Computed values

Within PBE0, wurtzite SiGe (P63mc) is found to have a calculated electronic band gap of 1.79 eV. Experimentally, Si0.5Ge0.5 (alloy, amorphous) has an optical gap of 1.43 eV (film, hydrogenated a-Si,Ge:H, about 50 at.% Ge, magnetron sputtered, Tauc plot).
HfZrCl8 (P-1) was studied in r2SCAN meta-GGA, where its calculated electronic band gap equals 4.00 eV.
Within HSE06 hybrid DFT, SnSi2Ge3 (I-4m2, #119) is found to have a calculated electronic band gap of 0.84 eV.
ordered W0.25Mo0.75S0.75Se1.25 (P3m1, #156) was studied in vdW-DF, where its calculated electronic band gap equals 0.72 eV.
Within PBE0@PBE, Ca2ZrSnO6 (P4/mmm, #123) is found to have a calculated electronic band gap of 4.86 eV.
Within MS2, HfNbCN (P4/mmm, #123) is found to have a calculated electronic band gap of 0.00 eV.
CdZn2O3 (Imm2, #44) (-1.5% (001) biaxial strain) was studied in HSE06@PBE, where its calculated electronic band gap equals 1.72 eV.
Within HSE06 hybrid DFT, CuBr-V is found to have a calculated electronic band gap of 1.77 eV. In the lab, CuBr (γ, F-43m) shows a band gap of 2.91 eV (298 K, direct).
ordered CuS0.5Se0.5 (P-6m2, #187) (at 4 gigapascals) was studied in HSE06 hybrid DFT, where its calculated electronic band gap equals 0.00 eV.
ZnSiO3 (R32) (-1% uniaxial strain along [0001]) was studied in PBE+D3, where its calculated electronic band gap equals 3.26 eV.
LaF3 (P-3m1) (at 12 GPa) was studied in HSE06@PBE (remark: doubtful), where its calculated electronic band gap equals 9.22 eV. Experiment gives LaF3 (P-3c1) at ambient pressure a band gap of 9.7 eV.
Within LAK, Ni3Sn2Sb2 (Cm) is found to have a calculated electronic band gap of 0.00 eV.
Within r2SCAN meta-GGA, a sheet of LaI2 (+0.8% biaxial strain in its plane) is found to have a calculated electronic band gap of 0.00 eV.
Cs2CuInBr6 (I4/mmm) was studied in DFT (PBE), where its calculated electronic band gap equals 0.65 eV.
Within PBE+D3(BJ), ZrSeTe (P-6m2) is found to have a calculated electronic band gap of 0.00 eV.
ordered Sn0.125Si0.375Ge0.5 (P-43m, #215) was studied in HSE06 hybrid DFT, where its calculated electronic band gap equals 0.82 eV.